Calculated properties

tetragonal RuWTaTi (110) [P4mm, no. 99] (4.4 Å slab) was studied in mTASK, where its E_vac − E_F equals 4.00 eV.

tetragonal ZnRhSr (100) [P4/nmm, no. 129] (9.0 Å slab) was studied in PBEsol (remark: doubtful), where its N(E) within ~0.2 eV of E_F equals 0.339 states/eV per atom.

Within r²SCAN, orthorhombic Lu2Y2S3O4 [Amm2, no. 38] is found to have a V/N of 16.4 A^3/atom.

Within r²SCAN, tetragonal ZrNiGeAs (100) [P4/nmm, no. 129] (7.4 Å slab) is found to have an E_vac − E_F of 4.50 eV.

Within r²SCAN, a neutral bismuth vacancy defect in cubic Bi2Pd3S2 [I213, no. 199] (28-atom supercell) is found to have a N(E) within ~0.4 eV of E_F of 0.278 states/eV per atom.

A neutral Se vacancy (next to 2 Cd, 1 Mg and 1 Zn) in Mg3Cd3Zn2Se8 [P-4] (32-atom cell, from the pure elements) was studied in PET-OMat-S (machine-learned potential), where its defect formation energy equals 2.71 eV.

A film, in (11-20) orientation, of RhKF6 (roughly 8 Å in thickness, outermost F sites occupied by Br) was studied in PBEsol, where its average nearest-neighbor distance ⟨d_NN⟩ equals 2.114 Å, its vertical distance between the top and bottom atoms equals 8.078 Å and its distance from a substituted site to the nearest host atom in the film equals 2.357 Å.

orthorhombic Al3W6Nb2Ta [Immm, no. 71] was studied in PBEsol, where its theoretical energy band gap equals 0.00 eV.

Within PET-MAD-S 1.6 (machine-learned potential), a neutral Se-on-C antisite in Hf4AlC2Se [P-6m2] (32-atom cell, from the pure elements) is found to have a defect formation energy of 2.30 eV.

Neutral interstitial hydrogen in cubic AgSr4 [Pm-3m, no. 221] (35-atom supercell) was studied in optB88-vdW, where its N(E) within ~0.4 eV of E_F equals 0.901 states/eV per atom.

As measured, undoped As2Te3 (monoclinic, C2/m) has a band gap of 1.0 eV (0 K). A cadmium atom occupying a tellurium lattice site (site 3 of 3) in monoclinic As2Te3 (sublattice concentration 1/18) was studied in HSE06, where its theoretical largest E_g near the Fermi energy equals 0.633 eV and its theoretical energy separation between the highest filled and lowest empty states equals 0.633 eV.

orthorhombic PdV4 [Fmmm, no. 69] was studied in HSEsol, where its N(E) within ~0.2 eV of E_F equals 0.818 states/eV per atom.